DFT results

Calculations on TiMnFeSi [F-43m] with r²SCAN yield a shear elastic modulus of 122 GPa and an elastic modulus (E) of 313 GPa. With r2SCAN+rVV10, we obtain for orthorhombic Al2NiZr [Cmcm] a shear elastic modulus of 84 GPa and an elastic modulus (E) of 209 GPa. Calculations on orthorhombic ordered W0.5Mo0.5Te0.5Se1.5 [Pmn21] with r2SCAN+rVV10 yield a shear elastic modulus of 34 GPa and an elastic modulus (E) of 83 GPa. Calculations on Mg5Ga6O14 [C2/m] with r²SCAN yield a shear elastic modulus of 94 GPa and an elastic modulus (E) of 238 GPa. With r²SCAN, we obtain for trigonal LiBAs [P-3m1] a shear elastic modulus of 42 GPa and an elastic modulus (E) of 96 GPa. Calculations on orthorhombic NiLuSi3 [Cmmm] with r²SCAN yield a shear elastic modulus of 93 GPa and an elastic modulus (E) of 227 GPa. With r2SCAN+rVV10, we obtain for monoclinic TiMgCs2Te4 [C2/c] a shear elastic modulus of 6 GPa and an elastic modulus (E) of 17 GPa. With r²SCAN, we obtain for stage-1 LiC6 a shear elastic modulus of 126 GPa and an elastic modulus (E) of 301 GPa. Calculations on monoclinic HfEr2S5 [C2/m] with r2SCAN+rVV10 yield a shear elastic modulus of 32 GPa and an elastic modulus (E) of 79 GPa. Calculations on rhombohedral PdBa4As2 [R-3m] with r2SCAN+rVV10 yield a shear elastic modulus of 12 GPa and an elastic modulus (E) of 33 GPa. Calculations on V2TcC [R-3m] with r²SCAN yield a shear elastic modulus of 88 GPa and an elastic modulus (E) of 238 GPa. Calculations on cubic BiLa3O [Pm-3m] with r2SCAN+rVV10 yield a shear elastic modulus of 29 GPa and an elastic modulus (E) of 77 GPa. Calculations on hexagonal InTiHf2B4 [P-6m2] with GGA-PBEsol yield a shear elastic modulus of 142 GPa and an elastic modulus (E) of 339 GPa. With r²SCAN, we obtain for tetragonal Ag3CuMg4Sb4 [I-4m2] a shear elastic modulus of 19 GPa and an elastic modulus (E) of 51 GPa. With r²SCAN, we obtain for tetragonal NiPaC2 [P4/nmm] a shear elastic modulus of 132 GPa and an elastic modulus (E) of 335 GPa. Calculations on rhombohedral MgYO2F [R3m] with r²SCAN yield a shear elastic modulus of 64 GPa and an elastic modulus (E) of 165 GPa. Calculations on tetragonal Sn4RuMg [I4/mcm] with r²SCAN yield a shear elastic modulus of 57 GPa and an elastic modulus (E) of 139 GPa. With r²SCAN, we obtain for orthorhombic AuGdO3 [Pbcm] a shear elastic modulus of 56 GPa and an elastic modulus (E) of 146 GPa. Calculations on orthorhombic TiRb2O3 [Cmce] with r2SCAN+U yield a shear elastic modulus of 17 GPa and an elastic modulus (E) of 43 GPa. Calculations on orthorhombic Cu2BaK2O3 [Amm2] with r2SCAN+U yield a shear elastic modulus of 21 GPa and an elastic modulus (E) of 55 GPa. Calculations on monoclinic MnY2O5 [C2/m] with GGA-PBEsol yield a shear elastic modulus of 63 GPa and an elastic modulus (E) of 166 GPa. With r²SCAN, we obtain for monoclinic BeB2O4 [Pc] a shear elastic modulus of 167 GPa and an elastic modulus (E) of 396 GPa. With r2SCAN+rVV10, we obtain for SiS [Cmc21] a shear elastic modulus of 22 GPa and an elastic modulus (E) of 54 GPa. Calculations on trigonal TiAlCl6 [P-31m] with r2SCAN+U+rVV10 yield a shear elastic modulus of 8 GPa and an elastic modulus (E) of 20 GPa. Calculations on CaPb4Se5 [I4/mmm] with r2SCAN+rVV10 yield a shear elastic modulus of 30 GPa and an elastic modulus (E) of 77 GPa. Calculations on tetragonal Y2LaCaTe4 [P4/mmm] with GGA-PBEsol yield a shear elastic modulus of 28 GPa and an elastic modulus (E) of 73 GPa. Calculations on tetragonal ZnCuLi4Si2 [P-4m2] with GGA-PBEsol yield a shear elastic modulus of 55 GPa and an elastic modulus (E) of 131 GPa. Calculations on rhombohedral CuSmO3 [R-3c] with r2SCAN+U yield a shear elastic modulus of 88 GPa and an elastic modulus (E) of 228 GPa. Calculations on tetragonal AlVFe2 [I-4m2] with r²SCAN yield a shear elastic modulus of 47 GPa and an elastic modulus (E) of 126 GPa. With r²SCAN, we obtain for rhombohedral Pt9Rb10S14 [R3m] a shear elastic modulus of 5 GPa and an elastic modulus (E) of 15 GPa. With r2SCAN+rVV10, we obtain for monoclinic ordered Cs2Hg0.5Cd0.5Sn [C2/m] a shear elastic modulus of 5 GPa and an elastic modulus (E) of 13 GPa. With r2SCAN+rVV10, we obtain for orthorhombic InSbSe [Pnma] a shear elastic modulus of 18 GPa and an elastic modulus (E) of 45 GPa.